Cd2Zn6SeS5Te2 (Cmm2) (+1% biaxial strain in the (001) plane) was studied in GGA-PBE, where its d$_{max}$ from Cd to its first coordination shell equals 2.648 Å and its lattice strain perpendicular to the (001) planes equals -1.203 %.
MgCdZn2O4 (Pm) (+2% uniaxial strain along [001]) was studied in LDA, where its d$_{max}$ from Cd to its first coordination shell equals 2.194 Å and its mean transverse strain ε$_{trans}$ equals -0.785 %.
CdPTe$_3$ (C2/m, monoclinic) ((001) biaxial strain, ε = -3%) was studied in PBE+D3(BJ), where its d$_{max}$ from Cd to its first coordination shell equals 2.976 Å and its lattice strain perpendicular to the (001) planes equals 1.639 %.
Li$_2$CdSiO$_4$ (C222$_1$, orthorhombic) (+0.5% uniaxial strain parallel to [001]) was studied in GGA-PBE, where its d$_{max}$ from Cd to its first coordination shell equals 2.234 Å and its mean transverse strain ε$_{trans}$ equals -0.169 %.